Calculations on the reaction O-H* + NiCp2 → O-Ni(C5H5)* + CpH (NiCp2 = bis(cyclopentadienyl)nickel) on amorphous SiO2 film surface with an areal OH density of 4.1/nm² (in-plane cell area 1.45 nm²) with r²SCAN+rVV10 (remark: one patch of a glass that a learned potential made; the reference surface relaxed to a lower form; the slab has a lower form) yield a length of the new Ni-O bond in the product of 1.79 Å.